First-principles data

formula & system & theory & remark & Hirshfeld charge q(As) [e] & Hirshfeld charge on each CH3 ligand [e] & sum of Hirshfeld atomic charges over the tert-butoxido ligand [e] & Hirshfeld spin population on the As atom & Hirshfeld spin population ρ$_{spin}$ of each coordinated methyl group & Hirshfeld spin population of the tert-butoxy group \\
\hline
gaseous AsMe2(OtBu)⁻ & doublet, anion of: (tert-butoxy)dimethylarsine & ωB97X-D3(BJ) & the ion is at best metastable & -0.04 & -0.16 & -0.64 & 0.68 & 0.05 & 0.21 \\